crystal & symmetry & case & method & remark & result \\
\hline
NiCu & R-3m & - & DFT-r2SCAN & - & density 9.28 g/cm³; energy above competing phases 30 meV/atom; cohesive energy 4.24 eV/atom; states at Fermi level 1.00 per eV per atom \\
Sn2Dy2O7 & Fd-3m, No. 227 & - & DFT-r2SCAN & - & shear modulus 104 GPa; Young's modulus 264 GPa \\
AlSb3 & P6_3mc, No. 186 & - & r²SCAN+rVV10 & - & volume 39.2 Å³ per atom \\
KTiON & Pca21 & - & DFT-r2SCAN & - & energy of formation -2.00 eV per atom \\
CrNa3O4(110) & Pmn2_1, No. 31 & - & DFT-r2SCAN & - & ionization potential 2.38 eV \\
LiZn2O3H & Cmc2_1, No. 36 & - & r²SCAN+D4 & - & volume 10.0 Å³ per atom \\
NiPd3Cu2In2 & Fmmm & - & DFT-r2SCAN & - & theoretical band gap 0.00 eV \\
ThB4O8 & C2/c & (310) surface & DFT-r2SCAN & - & ionization potential 7.09 eV \\
Ti8O15 & P-1 & - & DFT-r2SCAN & - & shear modulus 99 GPa; Young's modulus 255 GPa \\
MoNb15Ni8O48 & P1, No. 1 & - & r²SCAN+U & the magnetic order is undecided & net moment 0.10 μB per atom \\
Ta2Hf2Cu3O12 & Pn-3, No. 201 & - & r²SCAN+U & - & theoretical band gap 2.15 eV \\
In8Ge7O28C(011) & P1, No. 1 & - & DFT-r2SCAN & - & surface energy 1.03 J/m² \\
NiScB4 & Cmmm, No. 65 & - & DFT-r2SCAN & - & density 4.66 g/cm³; energy above competing phases -25 meV/atom; cohesive energy 6.18 eV/atom; states at Fermi level 0.31 per eV per atom \\
Cu6Cs & P-3m1, No. 164 & - & r²SCAN+rVV10 & - & net moment 0.00 μB per atom \\
Nb2B(310) & I4/mcm, No. 140 & - & DFT-r2SCAN & - & surface energy 3.03 J/m² \\
PrIrGe & P4/nmm & - & a learned potential, on a structure that the potential relaxed and DFT didn't & - & volume by a learned potential, on a structure that it relaxed and DFT didn't 20.49 Å³ per atom; formation energy by a learned potential, on a structure that it relaxed and DFT didn't -0.828 eV per atom; energy above rivals by a learned potential, on a structure that it relaxed and DFT didn't 30 meV per atom \\
Ba3AsCl3 & Pm-3m, No. 221 & - & r²SCAN+rVV10 & - & energy of formation -2.40 eV per atom \\
InZn7Mg6Te7Se7(10-11) & R3, No. 146 & - & DFT-r2SCAN & may be polar & surface energy 0.44 J/m² \\
Zn3LaAs3 & Cm, No. 8 & - & DFT-r2SCAN & - & density 5.95 g/cm³; energy above competing phases 33 meV/atom; cohesive energy 3.11 eV/atom; states at Fermi level 0.15 per eV per atom \\
Pt4Zr3As4(310) & P-43m, No. 215 & - & DFT-r2SCAN & may be polar & surface energy 1.40 J/m² \\
Al3K3Cs6H4F14 & Immm, No. 71 & - & derived from HSE06, and from the study of self-trapping (r²SCAN, with the carrier's self-interaction removed), with any spin-orbit correction & - & theoretical band gap, with any spin-orbit shift, less the depth of the self-trapped hole's level 2.34 eV \\
Al4RhRa(001) & Cmcm, No. 63 & - & DFT-r2SCAN & - & work function 3.12 eV \\
Cu3Mg2SbO6 & C2/m & - & DFT-HSE06 & - & energy of formation -1.61 eV per atom \\
Ti3MoC4 & P63/mmc & (10-10) surface & DFT-r2SCAN & - & surface energy 2.54 J/m² \\